Formula; Symmetry; System; Method; Remark; Result
K2NaIrH6; Fm-3m, No. 225; -; DD-RSH-CAM; -; calculated band gap 5.83 eV
YPd2AgGa2; P-3m1, No. 164; -; DFT (PBEsol); -; bulk modulus 113 GPa
Mg2Zn3S4Te; R3m, No. 160; -; optB88-vdW; doubtful: it includes the strain energy of another functional's geometry; formation energy -1.02 eV/atom
ZrNi3Si2; P6/mmm, No. 191; -; r2SCAN meta-GGA; doubtful; bulk modulus 196 GPa
La4CSeS2; P2/m, No. 10; constrained to the Y4CSeS2 lattice; DFT-LDA; -; calculated band gap 0.00 eV
CGe2Si5; I-42m, No. 121; -; HISS; -; calculated smallest direct gap 1.182 eV
Pd2P4S5O7; P1; -; HSE06 hybrid DFT; doubtful; mean electron effective mass 3.10 m_e
SrCaAu2Ga2; P-3m1, No. 164; -1.5% uniaxial deformation along [1-100]; DFT (PBEsol); without LO-TO splitting; highest zone-center phonon frequency 213 cm-1